Computed values

Calculations on the initial uptake of (cyclopentadienyl)tris(dimethylamido)hafnium with no inhibitor on bare Cu(100) versus amorphous SiO2 with 4.1 OH per nm² (precursor at 10 Pa) with transition-state theory on rev-vdW-DF2//r2SCAN+rVV10 (no better than guessing on published processes) (remark: this method missed its lab check on sticking probabilities; first steps on ideal surfaces, not a film's selectivity; one patch of a glass that a learned potential made; the limits are for a further step that takes 1 s or no time; the slab has a lower form; this approach missed its lab check on selectivity; uptake on Cu(100) may be too high) yield a lower limit of log10 of the uptake-rate ratio Cu(100)/SiO₂ at 350 °C of -8.0 and an upper limit of log10(R_Cu(100)/R_SiO₂) for uptake at 350 °C of -5.8.